{"formula": "Zr5Ti4Ir4(101) slab", "sg": "I4/m", "case": "11.9 Å thin film", "xc": "MS1", "remark": "doubtful: it includes the strain energy of another functional's geometry", "surface energy [J/m²]": 2.0}